First-principles data

1. RbMgBe2F7 in R-3m: DFT (r2SCAN) density 2.68 g/cm³, energy above competing phases 71 meV/atom, cohesive energy 4.97 eV/atom
2. CuRh₂Sc in #225: DFT (r2SCAN) volume 14.4 Å³ per atom
3. CuFe₂LiTe₄ in #121: hybrid DFT (HSE06) band gap by HSE06 1.19 eV
4. Bi₃Cs₂Tl in #194: r²SCAN+rVV10 volume 38.9 Å³ per atom